Calculated properties

## CaAuBi (P63mc)
r2SCAN+rVV10 results
imaginary part of the dielectric constant due to interband transitions at 3 eV: 20
imaginary part of the dielectric constant due to interband transitions at 5 eV: 6.1

## CuAg₄Au₄ (I4/mmm, tetragonal)
r2SCAN results
imaginary part of the dielectric constant due to interband transitions at 3 eV: 5.5
imaginary part of the dielectric constant due to interband transitions at 5 eV: 4.3

## Fe₂Co₄AlSi (R3̄m, rhombohedral)
r2SCAN results
imaginary part of the dielectric constant due to interband transitions at 3 eV: 13
imaginary part of the dielectric constant due to interband transitions at 5 eV: 6.1

## YbRuIrSi₂ (I4̄m2, tetragonal)
r2SCAN results
imaginary part of the dielectric constant due to interband transitions at 0.5 eV: 53
imaginary part of the dielectric constant due to interband transitions at 0.75 eV: 36
imaginary part of the dielectric constant due to interband transitions at 1 eV: 24
imaginary part of the dielectric constant due to interband transitions at 1.25 eV: 15
imaginary part of the dielectric constant due to interband transitions at 1.5 eV: 14
imaginary part of the dielectric constant due to interband transitions at 2 eV: 16

## VFeIrAl (F4̄3m, cubic)
r2SCAN results
imaginary part of the dielectric constant due to interband transitions at 0.5 eV: 52
imaginary part of the dielectric constant due to interband transitions at 0.75 eV: 36
imaginary part of the dielectric constant due to interband transitions at 1 eV: 43
imaginary part of the dielectric constant due to interband transitions at 1.25 eV: 35
imaginary part of the dielectric constant due to interband transitions at 1.5 eV: 27
imaginary part of the dielectric constant due to interband transitions at 2 eV: 27

## La₂Re₃B₇ (Pcca, orthorhombic)
r2SCAN results
imaginary part of the dielectric constant due to interband transitions at 3 eV: 15
imaginary part of the dielectric constant due to interband transitions at 5 eV: 11

## BaAuSb (P6̄m2, hexagonal)
r2SCAN+rVV10 results
imaginary part of the dielectric constant due to interband transitions at 0.5 eV: 13
imaginary part of the dielectric constant due to interband transitions at 0.75 eV: 8.7
imaginary part of the dielectric constant due to interband transitions at 1 eV: 5.6
imaginary part of the dielectric constant due to interband transitions at 1.25 eV: 6.0
imaginary part of the dielectric constant due to interband transitions at 1.5 eV: 6.4
imaginary part of the dielectric constant due to interband transitions at 2 eV: 26

## NiAs-type MoN
r2SCAN results
imaginary part of the dielectric constant due to interband transitions at 0.5 eV: 76
imaginary part of the dielectric constant due to interband transitions at 0.75 eV: 34
imaginary part of the dielectric constant due to interband transitions at 1 eV: 21
imaginary part of the dielectric constant due to interband transitions at 1.25 eV: 14
imaginary part of the dielectric constant due to interband transitions at 1.5 eV: 8.0
imaginary part of the dielectric constant due to interband transitions at 2 eV: 13

## CaMgIn₃ (I4̄m2, tetragonal)
r2SCAN results
imaginary part of the dielectric constant due to interband transitions at 3 eV: 18
imaginary part of the dielectric constant due to interband transitions at 5 eV: 3.5

## La₄InSnN (Cmcm, orthorhombic)
r2SCAN results
imaginary part of the dielectric constant due to interband transitions at 3 eV: 9.4
imaginary part of the dielectric constant due to interband transitions at 5 eV: 7.0

## CaLaZn₂ (Fm3̄m, cubic)
r2SCAN results
imaginary part of the dielectric constant due to interband transitions at 0.5 eV: 46
imaginary part of the dielectric constant due to interband transitions at 0.75 eV: 38
imaginary part of the dielectric constant due to interband transitions at 1 eV: 21
imaginary part of the dielectric constant due to interband transitions at 1.25 eV: 17
imaginary part of the dielectric constant due to interband transitions at 1.5 eV: 17
imaginary part of the dielectric constant due to interband transitions at 2 eV: 20

## La₂In (Cmcm, orthorhombic)
r2SCAN results
imaginary part of the dielectric constant due to interband transitions at 0.5 eV: 83
imaginary part of the dielectric constant due to interband transitions at 0.75 eV: 62
imaginary part of the dielectric constant due to interband transitions at 1 eV: 45
imaginary part of the dielectric constant due to interband transitions at 1.25 eV: 31
imaginary part of the dielectric constant due to interband transitions at 1.5 eV: 29
imaginary part of the dielectric constant due to interband transitions at 2 eV: 25

## Ca2Pd3ZnAs4 (P-4m2)
r2SCAN results
imaginary part of the dielectric constant due to interband transitions at 3 eV: 9.4
imaginary part of the dielectric constant due to interband transitions at 5 eV: 8.0

## CaMgPt2Ge2 (P-3m1)
r2SCAN results
imaginary part of the dielectric constant due to interband transitions at 3 eV: 11
imaginary part of the dielectric constant due to interband transitions at 5 eV: 6.7

## ScMgNb (P4/nmm, tetragonal)
r2SCAN results
imaginary part of the dielectric constant due to interband transitions at 0.5 eV: 84
imaginary part of the dielectric constant due to interband transitions at 0.75 eV: 60
imaginary part of the dielectric constant due to interband transitions at 1 eV: 48
imaginary part of the dielectric constant due to interband transitions at 1.25 eV: 36
imaginary part of the dielectric constant due to interband transitions at 1.5 eV: 29
imaginary part of the dielectric constant due to interband transitions at 2 eV: 24

## Mg₃In₂Bi (P4/mmm, tetragonal)
r2SCAN results
imaginary part of the dielectric constant due to interband transitions at 0.5 eV: 63
imaginary part of the dielectric constant due to interband transitions at 0.75 eV: 57
imaginary part of the dielectric constant due to interband transitions at 1 eV: 39
imaginary part of the dielectric constant due to interband transitions at 1.25 eV: 17
imaginary part of the dielectric constant due to interband transitions at 1.5 eV: 14
imaginary part of the dielectric constant due to interband transitions at 2 eV: 26

## BaIrIn3 (I4mm)
r2SCAN results
imaginary part of the dielectric constant due to interband transitions at 3 eV: 11
imaginary part of the dielectric constant due to interband transitions at 5 eV: 7.1

## PdAgZn4 (Cmmm)
r2SCAN results
imaginary part of the dielectric constant due to interband transitions at 3 eV: 10
imaginary part of the dielectric constant due to interband transitions at 5 eV: 4.8

## Ca₂Pt₄ZnSb₃ (P4̄m2, tetragonal)
r2SCAN results
imaginary part of the dielectric constant due to interband transitions at 0.5 eV: 52
imaginary part of the dielectric constant due to interband transitions at 0.75 eV: 38
imaginary part of the dielectric constant due to interband transitions at 1 eV: 18
imaginary part of the dielectric constant due to interband transitions at 1.25 eV: 16
imaginary part of the dielectric constant due to interband transitions at 1.5 eV: 16
imaginary part of the dielectric constant due to interband transitions at 2 eV: 11

## Sc₃AsTe₂ (C2/c, monoclinic)
r2SCAN results
imaginary part of the dielectric constant due to interband transitions at 0.5 eV: 31
imaginary part of the dielectric constant due to interband transitions at 0.75 eV: 21
imaginary part of the dielectric constant due to interband transitions at 1 eV: 8.7
imaginary part of the dielectric constant due to interband transitions at 1.25 eV: 5.9
imaginary part of the dielectric constant due to interband transitions at 1.5 eV: 5.1
imaginary part of the dielectric constant due to interband transitions at 2 eV: 4.5

## Zr₂MoB₂ (P4/mbm, tetragonal)
r2SCAN results
imaginary part of the dielectric constant due to interband transitions at 0.5 eV: 62
imaginary part of the dielectric constant due to interband transitions at 0.75 eV: 43
imaginary part of the dielectric constant due to interband transitions at 1 eV: 36
imaginary part of the dielectric constant due to interband transitions at 1.25 eV: 29
imaginary part of the dielectric constant due to interband transitions at 1.5 eV: 20
imaginary part of the dielectric constant due to interband transitions at 2 eV: 13

## LaNi₄In (F4̄3m, cubic)
r2SCAN results
imaginary part of the dielectric constant due to interband transitions at 0.5 eV: 82
imaginary part of the dielectric constant due to interband transitions at 0.75 eV: 65
imaginary part of the dielectric constant due to interband transitions at 1 eV: 45
imaginary part of the dielectric constant due to interband transitions at 1.25 eV: 41
imaginary part of the dielectric constant due to interband transitions at 1.5 eV: 29
imaginary part of the dielectric constant due to interband transitions at 2 eV: 16

## NbZnAl₂ (I4̄m2, tetragonal)
r2SCAN results
imaginary part of the dielectric constant due to interband transitions at 0.5 eV: 16
imaginary part of the dielectric constant due to interband transitions at 0.75 eV: 18
imaginary part of the dielectric constant due to interband transitions at 1 eV: 24
imaginary part of the dielectric constant due to interband transitions at 1.25 eV: 17
imaginary part of the dielectric constant due to interband transitions at 1.5 eV: 8.5
imaginary part of the dielectric constant due to interband transitions at 2 eV: 15

## Ba₃Pt₇Al₂ (R3̄m, rhombohedral)
r2SCAN results
imaginary part of the dielectric constant due to interband transitions at 0.5 eV: 68
imaginary part of the dielectric constant due to interband transitions at 0.75 eV: 44
imaginary part of the dielectric constant due to interband transitions at 1 eV: 32
imaginary part of the dielectric constant due to interband transitions at 1.25 eV: 28
imaginary part of the dielectric constant due to interband transitions at 1.5 eV: 26
imaginary part of the dielectric constant due to interband transitions at 2 eV: 18